Q: What does HSE06 hybrid DFT give for InCrSe3 (Pnma)?
A: The calculated band gap is 1.8 eV.

Q: What does r2SCAN meta-GGA give for Sn4Ni2Mg (R-3m)?
A: The calculated band gap is 0.0 eV.

Q: What does HSE06 hybrid DFT give for InScMgCl6 (P-31c)?
A: The calculated band gap is 3.6 eV.

Q: What does HSE06 hybrid DFT give for La2MnRh4Sb3 (P-4m2)?
A: The calculated band gap is 0.0 eV.